Crystal; Symmetry; Case; Theory; Remark; Result
monoclinic GaO4Os; P21/c; -0.5% (100) biaxial strain; v2-sregTM; -; density of states within about 0.4 eV of the Fermi level 0.542 states/eV per atom
beta-Co; -; noncollinear tetrahedral spin configuration; GGA-PBEsol; doubtful; energy relative to the parallel start 152.1 meV per Co atom
trigonal Bi2Ge2S5; P-3m1; +2.4% (0001) biaxial strain, out-of-plane dimension fixed; GLLB-SC; -; calculated band gap 1.00 eV
tetragonal Pt5SbSc; P4/mmm; -; PET-MAD-S 1.6 (machine-learned potential); -; volume 17.4 Å³ per atom
Ti2Co3Ir; R-3m; +3.38% shear strain between [11-20] and [0001]; r²SCAN; -; "density of states within about 0.2 eV of the Fermi level 1.330 states/eV per atom; energy relative to the unstrained cell 5.340 meV/atom; shear stress 3.916 GPa"
hexagonal MoP2; P6/mmm; -; HSE06; doubtful; mean Fermi velocity 7.351 10⁵ m/s
Cd3ZnS2Te2; Pm; -; MACE-MPA-0 (machine-learned potential); -; formation energy -0.55 eV per atom
Hf4TeSe3; P1; -; MS-B86bl; doubtful: it includes the strain energy of another functional's geometry; formation energy -0.99 eV per atom